HSE06 hybrid DFT gives F on O's site in amorphous In-Ga-Zn oxide (In:Ga:Zn = 1:4:1) (at an O site originally bonded to Ga at 1.83 Å, Ga at 1.87 Å, In at 2.25 Å, Fermi level at the conduction band minimum, against ½F2 and ½O2) (remark: a learned potential made the glass; not checked against measurements; one site in one model) an energy of formation for charge state +1 of -0.22 eV and an energy of formation for charge state -1 of 1.02 eV.
RPBE//rev-vdW-DF2 gives BCl₂* dissociation to BCl* + Cl* on B/Ru(0001) with 23.6 B atoms/nm² (surface cell area 1.02 nm²) (remark: not checked against measurements; the surface itself rearranges; the layer has a lower arrangement that the search missed; the search may have missed a lower arrangement of the layer) a reaction energy relative to isolated adsorbed species, without coadsorbate interactions of -0.99 eV.
r2SCAN+rVV10 predicts that the reaction Al(CH3)3(g) + NH2* → NH(Al(CH3)2)* + CH4(g) (exchange with a surface group; the two bonds swap partners) at a surface In atom on H-passivated InN(0001), except at the reaction site (3/4 ML H, with an H-terminated In neighbour, 1.30 nm² supercell) (remark: other bonds change too; the surface rearranged as it relaxed) has a transition-state interatomic distance of the Al–N bond made in the reaction of 1.88 Å, a transition-state interatomic distance of the C–H bond made in the reaction of 1.41 Å, a R(Al-C) in the transition-state geometry, bond broken of 2.17 Å, a R(N-H) in the transition-state geometry, bond broken of 1.38 Å and a lower bound on ν_imag at the transition state of 1387 cm^-1.
r2SCAN-D4//ωB97X-D3(BJ) gives the gas-phase dissociation In(hmds) → In + hmds (hmds: bis(trimethylsilyl)amido) (remark: not checked against measurements) a BDE(0 K) of 3.36 eV.